First-principles data

1. CrTa2B6 (space group P6/mmm), wavelength: 633, thickness: 10: PBEsol, for the best-conducting or the mean polarisation (remark: above a zero of ε1 at 3.60 eV that is too damped to count) lowest plasmon resonance energy (max-conductivity or avg. polarization) 23.87 eV
2. BiO2 (space group P42/mnm): r2SCAN, for the best-conducting or the mean polarisation lowest plasmon resonance energy (max-conductivity or avg. polarization) 1.54 eV
3. Sn3NiBa (space group I4mm): r2SCAN, for the best-conducting or the mean polarisation lowest plasmon resonance energy (max-conductivity or avg. polarization) 11.81 eV
4. Rh4LuCa (space group F-43m), wavelength: 633, thickness: 10: PBEsol, for the best-conducting or the mean polarisation lowest plasmon resonance energy (max-conductivity or avg. polarization) 9.74 eV
5. o-MAX AlMo2TiC2, wavelength: 633, thickness: 10: PBEsol, for the best-conducting or the mean polarisation (remark: above a zero of ε1 at 0.80 eV that is too damped to count) lowest plasmon resonance energy (max-conductivity or avg. polarization) 22.90 eV
6. MoHfP (space group P-62m): r2SCAN, for the best-conducting or the mean polarisation lowest plasmon resonance energy (max-conductivity or avg. polarization) 21.85 eV
7. GaPdSr (space group Pnma): r2SCAN, for the best-conducting or the mean polarisation lowest plasmon resonance energy (max-conductivity or avg. polarization) 11.80 eV
8. IrAlSi (space group F-43m): r2SCAN, for the best-conducting or the mean polarisation (remark: above a zero of ε1 at 2.45 eV that is too damped to count) lowest plasmon resonance energy (max-conductivity or avg. polarization) 21.18 eV